DFT results

Q: What does optB88-vdW//rev-vdW-DF2 give for NH2 adsorbed on Mo(110) precovered with 2.3 acac per nm² (1.75 nm² cell, acac: acetylacetonate) (remark: the same calculation in rev-vdW-DF2 missed its lab check on clean surfaces; the layer rearranges into a lower form than its reference; the clean surface's cell may differ in width)?
A: The adsorption energy difference from the bare surface (positive if weaker) is 0.18 eV.

Q: What does RPBE//rev-vdW-DF2 give for CHOH adsorbed on the Ru(0001) surface with 2.5 preadsorbed acetylacetonate ligands per nm² (1.59 nm² cell, acac: acetylacetonate) (remark: the same calculation in rev-vdW-DF2 missed its lab check on clean surfaces; an adsorbed state may be short-lived; the clean surface's cell may differ in width)?
A: The adsorption energy difference from the bare surface (positive if weaker) is 0.16 eV.

Q: What does r2SCAN+rVV10//rev-vdW-DF2 give for adsorbed CH3CH(CH3)OH on Ir(111) (cyclopentadienyl precoverage 1.9 nm⁻²) (1.61 nm² cell) (remark: the same calculation in rev-vdW-DF2 missed its lab check on clean surfaces; the layer has a lower arrangement that the search missed; the clean surface's cell may differ in width; it binds differently on the clean surface)?
A: The adsorption energy difference from the bare surface (positive if weaker) is 0.21 eV.

Task: estimate the r2SCAN+rVV10//rev-vdW-DF2 result for H atom adsorbed on Rh(111) precovered with 2.5 methylcyclopentadienyl (MeCp) groups per nm² (1.57 nm² cell) (remark: the same calculation in rev-vdW-DF2 missed its lab check on clean surfaces; the slab's lower magnetic state isn't used; the clean surface's cell may differ in width).
Answer: adsorption energy difference from the bare surface (positive if weaker) 0.12 eV